Simulation summary

crystal, symmetry, case, functional, remark, result
Zr2Nb2AlGa, Cmcm, -, r2SCAN meta-GGA, -, avg. distance from Al to its 9 NNs 2.828 angstrom
InZr4O2Se, "P-6m2, #187", -, DFT (PBEsol), without LO-TO splitting, highest optical phonon frequency at Γ 419 cm-1
RuCoNbSi2, "I-4m2, #119", at the lattice parameters of NbCoNiSi2, r2SCAN meta-GGA, -, mean density of states in a window of roughly ±0.2 eV centred on EF 0.618 states/eV per atom
Ga2Nb6C, "P4/mmm, #123", -, HSE12s, -, mean density of states in a window of roughly ±0.2 eV centred on EF 0.451 states/eV per atom
PtZrSe3Te, "P3m1, #156", -, HSE06+D3(BJ), -, elastic tensor component C33 52.80 GPa; elastic tensor component C44 28.46 GPa; isotropic Poisson ratio (VRH) 0.216
Y2O2Te, "I4/mmm, #139", -, DFT (PBEsol), doubtful, κL along the c axis at 300 K 1.215 W/(m·K)
Hf2S, "P63/mmc, #194", under biaxial strain of -2.4% in the (10-10) plane, r2SCAN meta-GGA, -, cell volume per atom 18.9 Å^3/atom
MgSc2O4, Cmcm, -, HSE06 hybrid DFT, -, computed Eg^dir 4.900 eV
Zn2PbBeS4, "I-42m, #121", -, HSE06 hybrid DFT, -, computed VBM–CBM gap 1.73 eV
MgCa2H6, "P-3m1, #164", -, DFT (PBEsol), -, heat of formation -0.46 eV atom⁻¹
NiIr2La2, "Immm, #71", under biaxial strain of +3% in the (001) plane, HSE06 hybrid DFT, -, mean density of states in a window of roughly ±0.2 eV centred on EF 0.388 states/eV per atom; E_strain 24.80 meV/atom; mean biaxial stress (tension positive) 5.981 GPa
Mo2NbTaP4, "Amm2, #38", -, r2SCAN meta-GGA, -, room-temperature resistivity 20.3 μΩ cm
SnLa4Se3, "I4/mmm, #139", -, MACE-MPA-0 (machine-learned potential), -, cell volume per atom 30.3 Å^3/atom
Sr2RhZn, R3m, -, r2SCAN meta-GGA, doubtful, mean Fermi velocity ⟨vF⟩ 4.362 10⁵ m/s
CuAuRb2Se2, "C2/m, #12", at the lattice parameters of Cs2AuCuSe2, r2SCAN meta-GGA, -, static dielectric constant 9.3
B5P2As2Sb, Imm2, -, DFT (PBEsol), -, G_VRH 128.2 GPa; modulus of elasticity (Hill average) 295.3 GPa; isotropic Poisson ratio (VRH) 0.152; empirically estimated Vickers hardness 19.35 GPa; polycrystalline longitudinal sound velocity 8.088 km s⁻¹
RhKS2, "R-3m, #166", at the lattice parameters of AgRhS2, HSE06 hybrid DFT, -, computed Eg^dir 1.472 eV
ZnNa2KH5, "Immm, #71", under biaxial strain of -1% in the (001) plane, r2SCAN+D3(BJ)-ATM, without LO-TO splitting, highest optical phonon frequency at Γ 1362 cm-1
WMoNi2Ge4Si4, "C222, #21", -, vdW-DF, -, mean density of states in a window of roughly ±0.4 eV centred on EF 0.689 states/eV per atom
GaRh2CaGe, "I4mm, #107", -, SG4, -, mean density of states in a window of roughly ±0.2 eV centred on EF 0.414 states/eV per atom
AlGaScN3, "P-3m1, #164", -, r2SCAN meta-GGA, -, me* 0.43 mₑ
NbTiSrBaO6, "F-43m, #216", at the lattice parameters of BaSrZrNbO6, HSE06 hybrid DFT, -, computed VBM–CBM gap 0.00 eV
PbAgSeF, "P4/nmm, #129", -, r2SCAN meta-GGA, -, unit cell dimension a 4.127 angstrom; lattice parameter c 9.529 angstrom; volumetric mass density 8.453 g/cm^3; mean nearest-neighbour distance 2.665 angstrom
MgCdZn2S4, R3m, -2.4% uniaxial strain along [11-20], r2SCAN meta-GGA, -, lowest optical phonon frequency at Γ (imaginary shown as negative) 40.25 cm-1; mean clamped-ion dielectric constant 5.011; mean long-wavelength refractive index 2.239